compound; space group; case; functional; result
alpha-sodium azide; -; under 3 GPa; PBEsol+D3(BJ); harmonic average of the effective mass of holes over crystal directions 2.275 m₀
cubic MgO (magnesium oxide); Fm-3m; -; PW91; harmonic average of the effective mass of holes over crystal directions 0.858 m₀
tetragonal ordered Zr0.75Ti0.25O2; I-42m; -1% equibiaxial strain in (110); DFT (PBEsol); "harmonic average of the effective mass of holes over crystal directions 1.596 m₀; total energy per atom referenced to zero strain 0.928 meV atom⁻¹; average in-plane stress (tensile positive) -1.220 GPa"
hexagonal Ca3S2Se; P-6m2; -; SCAN; harmonic average of the effective mass of holes over crystal directions 0.744 m₀